Computed values

At the DFT (r2SCAN) level, the (10-11) surface of Zr30In5CBi18 (R-3m) shows a surface formation energy of 1.1 J/m2.
According to DFT (r2SCAN), a (100)-oriented Zn26PtO27 surface (I4/mmm, No. 139) has a surface formation energy of 1.0 J/m2.